SiO2(101) (α-cristobalite, 4.9 single silanols/nm²), loss peak (mostly the O-H stretch of weakly hydrogen-bonded OH bonded to Si; the lower in wavenumber of 2 such) in the infrared difference spectrum (after less before, reacting groups only, field normal to the surface, 20 cm-1 line width) of the step O-SiMe3* + ZrCl4 → O-ZrCl3* + SiMe3Cl (earlier: SiMe3(NMe2) binds at O-H and loses NMe2 as HNMe2), 1.6 nm² surface cell
functional: r2SCAN+rVV10
remark: such values missed their lab check in r2SCAN+rVV10; the product may have lower forms
ν̃_harm: 3696 1/cm